rhombohedral NiPdCo3 (R3m, no. 160) by DFT (PBEsol) → bulk elastic modulus 225 GPa
tetragonal FeNb2 (I4/mmm, no. 139) by MEAM (force field) → bulk elastic modulus 177 GPa
zinc-blende cadmium sulfide (F-43m, no. 216) by r2SCAN meta-GGA → bulk elastic modulus 61 GPa; vs experimental value: CdS (hexagonal, P63mc): bulk modulus 59 GPa (293 K, polycrystal average from single-crystal data)
orthorhombic Ag2Ta3 (Fmmm, no. 69) by r2SCAN meta-GGA → bulk elastic modulus 172 GPa
rhombohedral Al2InSc4N7 (R-3m, no. 166) by MACE-MPA-0 (machine-learned potential) → bulk elastic modulus 200 GPa
tetragonal Ni3Pt3Fe4Mn2 (P4mm, no. 99) by DFT (PBEsol) → bulk elastic modulus 205 GPa
hexagonal BiAu3Ca2 (P6/mmm, no. 191) by PET-OMAD-S (machine-learned potential) → bulk elastic modulus 60 GPa
CdHg3Se2Te2 (R3m) by DFT (PBEsol) → bulk elastic modulus 46 GPa
Sc4PdAg3 (P4/mmm) by DFT (PBEsol) → bulk elastic modulus 99 GPa
cubic Co3Cr (Pm-3m, no. 221) by MEAM (force field) → bulk elastic modulus 204 GPa
tetragonal CoRuCaSi2 (I-4m2, no. 119) by DFT (PBEsol) → bulk elastic modulus 126 GPa
GdCuO2 (R-3m) by SevenNet-l3i5 (machine-learned potential) → bulk elastic modulus 111 GPa